DFT results

Formula & Space group & Functional & Result \\
\hline
GaAl$_{2}$Sb$_{3}$ & Imm2 & AM05 & calculated E$_{gap}$ 0.76 eV \\
PbHgS$_{2}$ & P3m1 & PBEsol & conduction-band effective mass 0.16 m_0 \\